{"formula": "La₂Fe₃Ni", "sg": "R3̄m", "xc": "r²SCAN with spin–orbit coupling", "local orbital moment on La for spin quantisation along the c axis [Bohr magnetons]": -0.006, "local orbital moment on Fe for spin quantisation along the c axis [Bohr magnetons]": 0.051, "μ_orb of La (spins ∥ a) [Bohr magnetons]": 0.004, "μ_orb of Fe (spins ∥ a) [Bohr magnetons]": 0.042}
{"formula": "YCoAl₂", "sg": "Cmmm", "xc": "r2SCAN meta-GGA", "remark": "The state that began with all its spins parallel has lost its moments, and lies 66 meV per spin above this order in r2SCAN, which is far less than parallel spins do in the model. So its spins don't follow the model, and none of these values can be relied on", "Néel temperature [K]": 553, "largest spin-wave velocity [km s⁻¹]": 230}
{"formula": "Fe₃Sn₂S₂", "sg": "R3̄m", "xc": "r²SCAN with spin–orbit coupling", "magnetocrystalline anisotropy coefficient [MJ/m³]": -0.15, "magnetocrystalline energy [meV per magnetic atom]": -0.037}
{"formula": "AgZn₂MnS₄", "sg": "I4̄2m", "xc": "r²SCAN with spin–orbit coupling", "magnetocrystalline anisotropy coefficient [MJ/m³]": -0.28}
{"formula": "TiFeCo2Ir2Al2", "sg": "P-4m2", "xc": "r2SCAN meta-GGA", "size of the Ir NMR quadrupolar coupling C_Q [MHz]": 102, "highest NQR transition frequency for Ir [MHz]": 58.2}
{"formula": "Ta₂AuC", "sg": "P6₃/mmc", "xc": "r2SCAN meta-GGA", "V_zz at the Au nucleus [×10²¹ V/m²]": -42.6, "asymmetry parameter η of the Au EFG tensor": 0.00}
{"formula": "VRh₂Pt₄", "sg": "C2/m", "xc": "r²SCAN with spin–orbit coupling", "local orbital moment on V with [0.38 0 1] as the spin quantisation axis [Bohr magnetons]": 0.012, "local orbital moment on Rh with [0.38 0 1] as the spin quantisation axis [Bohr magnetons]": 0.007, "local orbital moment on V with [1 0 −0.57] as the spin quantisation axis [Bohr magnetons]": 0.020, "local orbital moment on Rh with [1 0 −0.57] as the spin quantisation axis [Bohr magnetons]": 0.005}
{"formula": "Rb₂KHg₂F₇", "sg": "I4/mmm", "xc": "r2SCAN meta-GGA", "V_zz at the Hg nucleus [×10²¹ V/m²]": -6.97, "asymmetry parameter η of the Hg EFG tensor": 0.00, "size of the Hg NMR quadrupolar coupling C_Q [MHz]": 65.2, "highest NQR transition frequency for Hg [MHz]": 32.6}
{"formula": "TlMn4O8", "sg": "C2/m", "xc": "r2SCAN meta-GGA", "Curie–Weiss temperature [K]": 7.2}
{"formula": "Yb2Pt", "sg": "Pnma", "xc": "r2SCAN meta-GGA", "V_zz at the Pt nucleus [×10²¹ V/m²]": -11.2, "asymmetry parameter η of the Pt EFG tensor": 0.18}
{"formula": "Sc2IrZn16", "sg": "R3m", "case": "193Ir Mössbauer spectrum", "xc": "r2SCAN meta-GGA", "Ir quadrupole splitting [mm/s]": -0.18, "V_zz at the Ir nucleus [×10²¹ V/m²]": -1.20, "asymmetry parameter η of the Ir EFG tensor": 0.00}
{"formula": "TiCrRh₆", "sg": "P4/mmm", "xc": "r2SCAN meta-GGA", "Néel temperature [K]": 384, "magnetic transition temperature from mean-field theory (MFT) [K]": 479, "Curie–Weiss temperature [K]": -76, "magnon bandwidth [meV]": 251, "largest spin-wave velocity [km s⁻¹]": 60}
{"formula": "CoFeTe₄", "sg": "P2₁/c", "xc": "r2SCAN meta-GGA", "net spin moment [μB per atom]": 0.5}
{"formula": "CaCoGa₂", "sg": "Cmcm", "xc": "r²SCAN with spin–orbit coupling", "magnetocrystalline anisotropy coefficient [MJ/m³]": 0.36, "magnetocrystalline energy [meV per magnetic atom]": 0.16}
{"formula": "Ba₂CdB₆O₁₂", "sg": "R3̄", "case": "300 K", "xc": "r2SCAN meta-GGA", "frequency at 50% cumulative lattice thermal conductivity [1/cm]": 53, "frequency at 90% cumulative lattice thermal conductivity [1/cm]": 109}
{"formula": "Te33S26Se26As15 glass", "xc": "r²SCAN with HSE06's shift", "theoretical Tauc band gap [eV]": 1.174, "refractive index n at λ = 1550 nm": 3.039}
{"formula": "TeSe", "sg": "P1", "case": "Br_Se defect, Wyckoff site 1a, x = 0.5, y = 0.23, z = 0.68", "xc": "HSE06 hybrid DFT", "remark": "further charges may be stable", "(1+/0) thermodynamic transition level above the valence band edge [eV]": 0.75, "donor ionization energy (1+/0) [eV]": 0.27}
{"formula": "VAgSb", "sg": "P4/nmm", "xc": "r2SCAN meta-GGA", "remark": "The state that began with all its spins parallel has moments of quite other sizes, and lies 62 meV per spin above this order in r2SCAN, which is far less than in the model. So its spins don't follow the model, and none of these values can be relied on", "Néel temperature [K]": 979, "magnetic transition temperature from mean-field theory (MFT) [K]": 1550, "Curie–Weiss temperature [K]": -1230, "magnon bandwidth [meV]": 575, "largest spin-wave velocity [km s⁻¹]": 160, "smallest spin wave velocity [km s⁻¹]": 110}
{"formula": "ZrMn₂Ni₉", "sg": "P4/mmm", "xc": "r²SCAN with spin–orbit coupling", "magnetocrystalline anisotropy coefficient [MJ/m³]": -0.16, "magnetocrystalline energy [meV per magnetic atom]": -0.024}
{"formula": "V₂Co₂Zn", "sg": "P4/mbm", "xc": "r²SCAN with spin–orbit coupling", "magnetocrystalline anisotropy coefficient [MJ/m³]": 0.31, "magnetocrystalline energy [meV per magnetic atom]": 0.059}
{"formula": "CrRhO₄", "sg": "Cmmm", "xc": "r2SCAN meta-GGA", "mean spins by Hirshfeld partitioning (Cr) [μB]": 2.08}
{"formula": "CaTi₂O₅", "sg": "Pbam", "case": "Ni_Ti defect, Wyckoff position 4h (0.12, 0.64, 0.5), at the chemical potential limit most favourable to the defect", "xc": "r²SCAN with HSE06 band edges", "remark": "further charges may be stable", "charge-state +4 formation energy (E_F at the VB maximum) [eV]": -0.88, "charge-state +3 formation energy (E_F at the VB maximum) [eV]": -0.66, "charge-state +2 formation energy (E_F at the VB maximum) [eV]": 0.14, "charge-state +1 formation energy (E_F at the VB maximum) [eV]": 0.97}
{"formula": "Mn₂CrSe₃S", "sg": "Cm", "xc": "r2SCAN meta-GGA", "Mn a-axis RMS displacement at 298 K [Å]": 0.100, "b-axis RMS displacement of Mn at 298 K [Å]": 0.110, "298 K rms displacement ⟨u_c²⟩^(1/2) of manganese atoms [Å]": 0.104, "Cr a-axis RMS displacement at 298 K [Å]": 0.089, "b-axis RMS displacement of Cr at 298 K [Å]": 0.088, "298 K rms displacement ⟨u_c²⟩^(1/2) of chromium atoms [Å]": 0.084}
{"formula": "Cr₃Rh₃Ir₂", "sg": "Immm", "xc": "r²SCAN with spin–orbit coupling", "local orbital moment on Ir for spin quantisation along the c axis [Bohr magnetons]": 0.107, "μ_orb of Ir (spins ∥ a) [Bohr magnetons]": 0.100}